Computed values

TiZrBi (P4/nmm, no. 129) (constrained to the ScZrBi lattice) was studied in r2SCAN, where its DOS within ~0.2 eV of E<sub>F</sub> equals 1.402 states/eV per atom, its stiffness matrix element C11 equals 35.91 GPa, its stiffness matrix element C12 equals 45.33 GPa, its stiffness matrix element C13 equals 37.80 GPa, its stiffness matrix element C33 equals 120.7 GPa and its stiffness matrix element C44 equals 9.50 GPa.

Cd2ZnTe3 (Immm) was studied in r2SCAN, where its DOS within ~0.2 eV of E<sub>F</sub> equals 0.437 states/eV per atom.

Within LDA, MoSn<sub>2</sub>S<sub>2</sub>Se<sub>4</sub> (P3m1, no. 156) (under an applied pressure of 4.5 GPa) is found to have a DOS within ~0.2 eV of E<sub>F</sub> of 0.196 states/eV per atom.

Sc<sub>3</sub>Ni<sub>2</sub>Hg (P4/mmm, no. 123) was studied in BEEF-vdW, where its DOS within ~0.2 eV of E<sub>F</sub> equals 0.743 states/eV per atom.

Ni<sub>2</sub>Ge (P-62m, no. 189) ((0001) in-plane biaxial strain of +2%) was studied in PBEsol, where its DOS within ~0.2 eV of E<sub>F</sub> equals 0.513 states/eV per atom, its E(ε) − E(0) equals 6.221 meV/atom and its mean in-plane stress σ<sub>∥</sub> (positive = tensile) equals 3.715 GPa.

Within r2SCAN, B<sub>4</sub>AlP<sub>3</sub>Sb<sub>2</sub> (Imm2, no. 44) is found to have a DOS within ~0.2 eV of E<sub>F</sub> of 0.152 states/eV per atom.

Within HSE06, Cu<sub>5</sub>Si (P-62m, no. 189) is found to have a DOS within ~0.2 eV of E<sub>F</sub> of 0.234 states/eV per atom.

Within LDA, CoMo<sub>2</sub>Si<sub>2</sub> (C2/m, no. 12) is found to have a DOS within ~0.2 eV of E<sub>F</sub> of 0.703 states/eV per atom.